First-principles data

SrB3C3 [Pm-3n] by r²SCAN → theoretical density 4.48 g/cm^3, energy above the lowest-energy combination of other phases 391 meV atom⁻¹, cohesive energy of the solid 6.14 eV atom⁻¹, DOS at the Fermi level 0.13 per eV per atom